Calculated properties

With LAK on r2SCAN geometries, we obtain for a Ga atom (bonded to 5 O; 3.82 Å from the defect) at an O vacancy (charge +2; the missing O was bonded to 2 In and 1 Zn; nearest metals Zn at 2.1 Å, In at 2.2 Å, In at 2.4 Å, Ga at 3.1 Å and Ga at 3.4 Å) in glassy InGaZnO4 (remark: such values missed their lab check; a learned potential made the glass) a ⁷¹Ga quadrupolar coupling constant C_Q of -25.9 MHz.